ScN(100)/SiC(110) [F-43m] interface | r2SCAN+rVV10 | work of separation: 1.15 J/m² | shortest distance across: 1.92 Å | interface dipole: -1.95 eV
Ir(001) on LiNbO3(11−20) (lithium niobate structure) | r2SCAN+rVV10 (remark: this method failed a lab check: a work of adhesion's change between two substrates) | work of separation: 1.62 J/m² | work of adhesion (at most twice the metal's surface energy): 1.62 J/m² | contact angle: 123 degrees
Li3N(10-10)/Mg3BN3(10-10) interface | r2SCAN+rVV10 | work of separation: 1.16 J/m² | shortest distance across: 1.96 Å | interface dipole: -0.291 eV
BaO2(001)/GeSb2Te4(0001) interface | r2SCAN+rVV10 | work of separation: 0.348 J/m² | shortest distance across: 3.37 Å | interface dipole: -0.220 eV
Fm-3m MgO(100) on Fm-3m CdO(100) | r2SCAN+rVV10 | work of separation: 0.731 J/m² | shortest distance across: 2.30 Å | interface dipole: -0.0320 eV
Zn(0001) in contact with V-terminated V2AlC(0001) | r2SCAN+rVV10 | work of separation: 3.30 J/m² | work of adhesion (at most twice the metal's surface energy): 1.15 J/m² | contact angle: 0 degrees | spacing: 2.14 Å
SnS2(0001)/ZrSe2(0001) interface | r2SCAN+rVV10 | work of separation: 0.296 J/m² | shortest distance across: 3.75 Å | interface dipole: -0.00185 eV
KH(110)/cubic GaN(110) interface | r2SCAN+rVV10 | work of separation: 1.31 J/m² | shortest distance across: 1.65 Å | interface dipole: -3.44 eV
Fm-3m LiBr(110) on F-43m AlP(110), fit 2 | r2SCAN+rVV10 | work of separation: 0.902 J/m² | shortest distance across: 2.53 Å | interface dipole: -1.16 eV
CoAl(100)/MgF2(110) interface | r2SCAN+rVV10 (remark: this method failed a lab check: work of separation) | work of separation: 1.07 J/m²
LiCl(100)/SiS2(010) interface | r2SCAN+rVV10 | work of separation: 0.159 J/m² | shortest distance across: 3.26 Å | interface dipole: 0.137 eV
Cu(100)/CaTiO3(010) interface | r2SCAN+rVV10 (remark: this method failed a lab check: work of separation) | work of separation: 1.13 J/m²